YInS2 [R-3m]
functional: DFT-PBEsol
stiffness matrix element C13: 30.87 GPa
stiffness matrix element C33: 93.13 GPa
stiffness matrix element C44: 26.72 GPa
Poisson's ratio (Voigt–Reuss–Hill average): 0.260
longitudinal wave velocity of the polycrystalline aggregate: 4.320 km/s
transverse wave speed cT in a polycrystalline solid: 2.460 km/s

Y4TiAl5 [P4/mmm]
functional: DFT-PBEsol
stiffness matrix element C13: 65.27 GPa
stiffness matrix element C33: 86.07 GPa
stiffness matrix element C44: 70.08 GPa
maximum atom-resolved spin moment: 0.591 μB
Poisson's ratio (Voigt–Reuss–Hill average): 0.290

Mn2FeAl3 [P4/mmm]
functional: DFT-r2SCAN
remark: doubtful: it relaxed to a cell whose proportions differ from the given one's by over 8%
stiffness matrix element C13: 57.69 GPa
stiffness matrix element C33: 40.75 GPa
stiffness matrix element C44: 129.6 GPa
maximum atom-resolved spin moment: 2.801 μB
Poisson's ratio (Voigt–Reuss–Hill average): 0.141
longitudinal wave velocity of the polycrystalline aggregate: 5.425 km/s

Sr2OPo [P4/nmm]
functional: DFT-PBEsol
stiffness matrix element C13: 14.26 GPa
stiffness matrix element C33: 83.59 GPa
stiffness matrix element C44: 14.50 GPa
Poisson's ratio (Voigt–Reuss–Hill average): 0.296
longitudinal wave velocity of the polycrystalline aggregate: 3.450 km/s
transverse wave speed cT in a polycrystalline solid: 1.859 km/s

Sc2ZrGa [P4/mmm]
functional: DFT-HSE06
stiffness matrix element C13: 66.29 GPa
stiffness matrix element C33: 107.8 GPa
stiffness matrix element C44: 86.60 GPa
Poisson's ratio (Voigt–Reuss–Hill average): 0.228
longitudinal wave velocity of the polycrystalline aggregate: 5.599 km/s
transverse wave speed cT in a polycrystalline solid: 3.322 km/s

VW3 [P4/mmm]
functional: HSE12
stiffness matrix element C13: 192.2 GPa
stiffness matrix element C33: 542.8 GPa
stiffness matrix element C44: 106.5 GPa
Poisson's ratio (Voigt–Reuss–Hill average): 0.314
longitudinal wave velocity of the polycrystalline aggregate: 5.404 km/s
transverse wave speed cT in a polycrystalline solid: 2.814 km/s

HfW3 [P4/mmm]
functional: DFT-PBEsol
stiffness matrix element C13: 198.2 GPa
stiffness matrix element C33: 370.0 GPa
stiffness matrix element C44: 76.07 GPa
polarization-averaged intraband plasma energy: 7.633 eV
Drude plasma frequency for light polarized in the basal plane: 7.728 eV
bare c-axis plasma frequency ωp,c: 7.439 eV

LiZn2ScO4 [I-42m]
functional: DFT-PBEsol
stiffness matrix element C13: 96.04 GPa
stiffness matrix element C33: 139.1 GPa
stiffness matrix element C44: 50.42 GPa
Poisson's ratio (Voigt–Reuss–Hill average): 0.361

AgCuAl2Se4 [I-4]
functional: DFT-PBEsol
stiffness matrix element C13: 58.02 GPa
stiffness matrix element C33: 86.45 GPa
stiffness matrix element C44: 30.87 GPa
Poisson's ratio (Voigt–Reuss–Hill average): 0.345
longitudinal wave velocity of the polycrystalline aggregate: 4.460 km/s
transverse wave speed cT in a polycrystalline solid: 2.170 km/s

B5N4P [I-4]
functional: DFT-PBEsol
stiffness matrix element C13: 154.2 GPa
stiffness matrix element C33: 624.7 GPa
stiffness matrix element C44: 341.3 GPa
Poisson's ratio (Voigt–Reuss–Hill average): 0.140
Vickers hardness (empirical model): 44.24 GPa
longitudinal wave velocity of the polycrystalline aggregate: 14.40 km/s

RbK2ReO4 [I-4]
functional: DFT-PBEsol
stiffness matrix element C13: 22.96 GPa
stiffness matrix element C33: 27.82 GPa
stiffness matrix element C44: 13.24 GPa
Poisson's ratio (Voigt–Reuss–Hill average): 0.303
longitudinal wave velocity of the polycrystalline aggregate: 3.384 km/s
transverse wave speed cT in a polycrystalline solid: 1.798 km/s

ZnTiN2 [I-42d]
functional: DFT-PBEsol
stiffness matrix element C13: 150.2 GPa
stiffness matrix element C33: 228.7 GPa
stiffness matrix element C44: 80.13 GPa
Poisson's ratio (Voigt–Reuss–Hill average): 0.349
longitudinal wave velocity of the polycrystalline aggregate: 7.079 km/s
transverse wave speed cT in a polycrystalline solid: 3.410 km/s

Pb2ZnI6 [P-31m]
functional: rev-vdW-DF2
stiffness matrix element C13: 6.88 GPa
stiffness matrix element C33: 17.13 GPa
stiffness matrix element C44: 4.04 GPa
Poisson's ratio (Voigt–Reuss–Hill average): 0.305

CdZnGeS4 [I-4]
functional: DFT-PBEsol
stiffness matrix element C13: 30.27 GPa
stiffness matrix element C33: 56.21 GPa
stiffness matrix element C44: 32.21 GPa
Poisson's ratio (Voigt–Reuss–Hill average): 0.254
longitudinal wave velocity of the polycrystalline aggregate: 4.180 km/s
transverse wave speed cT in a polycrystalline solid: 2.400 km/s

Ir2InPb [P4/mmm]
functional: vdW-DF-cx
stiffness matrix element C13: 151.5 GPa
stiffness matrix element C33: 240.2 GPa
stiffness matrix element C44: 42.41 GPa
Poisson's ratio (Voigt–Reuss–Hill average): 0.373
longitudinal wave velocity of the polycrystalline aggregate: 3.786 km/s
transverse wave speed cT in a polycrystalline solid: 1.702 km/s

CaInSeS [R3m]
functional: DFT-PBEsol
stiffness matrix element C13: 40.34 GPa
stiffness matrix element C33: 99.51 GPa
stiffness matrix element C44: 36.88 GPa
Poisson's ratio (Voigt–Reuss–Hill average): 0.289
longitudinal wave velocity of the polycrystalline aggregate: 4.376 km/s
transverse wave speed cT in a polycrystalline solid: 2.385 km/s

WVS3Se [P3m1]
functional: HSE06+D3(BJ)
stiffness matrix element C13: 22.02 GPa
stiffness matrix element C33: 78.12 GPa
stiffness matrix element C44: 25.57 GPa
maximum atom-resolved spin moment: 1.054 μB
Poisson's ratio (Voigt–Reuss–Hill average): 0.205

Cs2Sn2O3 [R-3m]
functional: GAM
stiffness matrix element C13: 4.61 GPa
stiffness matrix element C33: 22.69 GPa
stiffness matrix element C44: 8.86 GPa
Poisson's ratio (Voigt–Reuss–Hill average): 0.200
longitudinal wave velocity of the polycrystalline aggregate: 3.001 km/s
transverse wave speed cT in a polycrystalline solid: 1.838 km/s

Hf2GaC [R-3m]
functional: DFT-PBEsol
stiffness matrix element C13: 77.53 GPa
stiffness matrix element C33: 251.6 GPa
stiffness matrix element C44: 90.30 GPa
polarization-averaged intraband plasma energy: 4.473 eV
Drude plasma frequency for light polarized in the basal plane: 5.109 eV
bare c-axis plasma frequency ωp,c: 2.793 eV

ScZrP2 [P4/mmm]
functional: DFT-PBEsol
stiffness matrix element C13: 40.25 GPa
stiffness matrix element C33: 300.8 GPa
stiffness matrix element C44: 52.87 GPa
polarization-averaged intraband plasma energy: 5.303 eV
Drude plasma frequency for light polarized in the basal plane: 5.207 eV
bare c-axis plasma frequency ωp,c: 5.490 eV

V2Ga [I4/mmm]
functional: DFT-PBEsol
stiffness matrix element C13: 114.8 GPa
stiffness matrix element C33: 264.8 GPa
stiffness matrix element C44: 118.9 GPa
polarization-averaged intraband plasma energy: 3.902 eV
Drude plasma frequency for light polarized in the basal plane: 4.556 eV
orientation-averaged ρλ product: 10.11 10⁻¹⁶ Ω m²

Ba2CuAl [R3m]
functional: DFT-PBEsol
stiffness matrix element C13: 8.10 GPa
stiffness matrix element C33: 13.00 GPa
stiffness matrix element C44: 3.00 GPa
polarization-averaged intraband plasma energy: 2.270 eV
Drude plasma frequency for light polarized in the basal plane: 2.486 eV
bare c-axis plasma frequency ωp,c: 1.758 eV

ZrGaAl2 [I4/mmm]
functional: vdW-DF3-opt1
stiffness matrix element C13: 44.09 GPa
stiffness matrix element C33: 204.2 GPa
stiffness matrix element C44: 83.92 GPa
Poisson's ratio (Voigt–Reuss–Hill average): 0.198
longitudinal wave velocity of the polycrystalline aggregate: 6.460 km/s
transverse wave speed cT in a polycrystalline solid: 3.963 km/s

Cs2PbCl2Br2 [I4/mmm]
functional: DFT-PBEsol
stiffness matrix element C13: 7.25 GPa
stiffness matrix element C33: 30.32 GPa
stiffness matrix element C44: 3.48 GPa
Poisson's ratio (Voigt–Reuss–Hill average): 0.324
longitudinal wave velocity of the polycrystalline aggregate: 2.506 km/s
transverse wave speed cT in a polycrystalline solid: 1.278 km/s